Simulation summary

Pd at the Σ9 (114)[1-10] symmetric tilt grain boundary in bcc Mo, substituting on the most compressed Mo site, one solute atom per 0.84 nm²; r2SCAN meta-GGA (remark: this method missed its lab check); segregation energy from a substitutional site in bulk Mo (negative if bound): -1.10 eV